Calculated properties

| crystal | symmetry | case | functional | remark | result |
|---|---|---|---|---|---|
| CsSrBr3 (cesium strontium bromide) | R3c, No. 161 | (11-20) surface, film thickness 8.4 Å | GGA-PBEsol | - | electron affinity (EA) 2.3 eV |
| AlGaMn | Amm2, No. 38 | - | MACE-MPA-0 (machine-learned potential) | - | mean atomic volume 16 Å³ per atom |
| Ca3Ta3WN7Cl | Cm | middle pair | HISS | doubtful: it includes the strain energy of another functional's geometry | E(pair) − E(isolated defects) -4.251 eV |
| Sb2STe2 | P2/m | sheet, 2 layers | DFT-LDA | - | E_vac − E_VBM 5.3 eV |
| Ag2AlCu2Ti | Amm2, No. 38 | - | HSE | - | calculated bandgap energy 0.0 eV |
| CuNi3Pt2 | P4/mmm, No. 123 | - | GGA-PBEsol | - | a-axis length 2.660 Å; lattice constant c 10.34 Å; mass per unit volume 14.30 g/cc; mean distance to the closest neighbouring atom 2.527 Å; mean interatomic distance between nickel and its 12 nearest neighbouring atoms 2.588 Å |
| NbTe2 (niobium(IV) telluride) | - | iron dopant on a niobium site (Fe_Nb) in a sheet, substitution level 1/12 | r²SCAN+rVV10 | doubtful: the moment doesn't fit the electron count, so bands are partly filled on this k-mesh | calculated gap between the highest occupied and lowest unoccupied levels 0.083 eV |
| Zn4O3S | I-42m | (100) surface, 7.2 Å film | GGA-PBEsol | - | electron affinity (EA) 4.5 eV |